Simulation summary

With r2SCAN-D4//ωB97X-D3(BJ), we obtain for the dissociative attachment of a free electron to MnBr(CO)2 (gas phase, products Mn(CO)2⁻ and Br) (remark: not checked against measurements; a ground state's spin is unsure) a reaction threshold energy from thermochemistry at 0 K of 2.58 eV.
With ωB97M-V//ωB97X-D3(BJ), we obtain for the gas-phase ion-pair formation e⁻ + Cl2 → Cl⁺ + Cl⁻ + e⁻ (parent molecule: chlorine) (remark: not checked against measurements) a reaction threshold energy from thermochemistry at 0 K of 11.90 eV.
With PBE0-D3(BJ)//ωB97X-D3(BJ), we obtain for the gas-phase dissociative ionization e⁻ + NiF(dmamp) → NiF⁺ + dmamp + 2 e⁻ (dmamp: 1-dimethylamino-2-methyl-2-propoxo) (remark: not checked against measurements) a reaction threshold energy from thermochemistry at 0 K of 13.64 eV.
With r2SCAN-D4//ωB97X-D3(BJ), we obtain for the gas-phase dissociative ionization e⁻ + Mo(allyl)(CO) → Mo(allyl)⁺ + CO + 2 e⁻ (remark: not checked against measurements; a ground state's spin is unsure) a reaction threshold energy from thermochemistry at 0 K of 7.93 eV.
With ωB97M-V//ωB97X-D3(BJ), we obtain for the dissociative attachment of a free electron to CHF2Br (gas phase, products CF2Br⁻ and H) (remark: not checked against measurements) a reaction threshold energy from thermochemistry at 0 K of 1.94 eV.
With PBE0-D3(BJ)//ωB97X-D3(BJ), we obtain for gas-phase O⁺ formation via e⁻ + RuO → Ru + O⁺ + 2e⁻ (remark: not checked against measurements; an atom's spin-orbit lowering may be too small) a reaction threshold energy from thermochemistry at 0 K of 18.50 eV.
Calculations on the gas-phase dissociative electron attachment e⁻ + CH2SiMe3 → CH3Si(CH2)CH3⁻ + CH3 (parent molecule: trimethylsilylmethyl radical) with r2SCAN-D4//ωB97X-D3(BJ) (remark: not checked against measurements) yield a reaction threshold energy from thermochemistry at 0 K of 2.29 eV.
Calculations on the gas-phase dissociative electron attachment e⁻ + GaH(OMe) → GaH⁻ + OCH3 with PBE0-D3(BJ)//ωB97X-D3(BJ) (remark: not checked against measurements) yield a reaction threshold energy from thermochemistry at 0 K of 2.05 eV.
Calculations on the gas-phase dissociative ionization e⁻ + Ge(SH) → Ge⁺ + SH + 2 e⁻ with ωB97M-V//ωB97X-D3(BJ) (remark: not checked against measurements) yield a reaction threshold energy from thermochemistry at 0 K of 10.96 eV.
With ωB97M-V//ωB97X-D3(BJ), we obtain for the gas-phase dissociative ionization e⁻ + SiF(OMe)2 → Si(OMe)2⁺ + F + 2 e⁻ (remark: not checked against measurements) a reaction threshold energy from thermochemistry at 0 K of 12.95 eV.
Calculations on the gas-phase dissociative electron attachment e⁻ + Ru(Me-amd)2 → Ru(Me-amd) + Me-amd⁻ (Me-amd: N,N'-dimethylacetamidinato) with PBE0-D3(BJ)//ωB97X-D3(BJ) (remark: not checked against measurements; a ground state's spin is unsure) yield a reaction threshold energy from thermochemistry at 0 K of 2.87 eV.
With B2GP-PLYP-D3(BJ)//ωB97X-D3(BJ), we obtain for the gas-phase dissociative electron attachment e⁻ + Al(vinyl) → Al + C2H3⁻ (remark: not checked against measurements) a reaction threshold energy from thermochemistry at 0 K of 2.81 eV.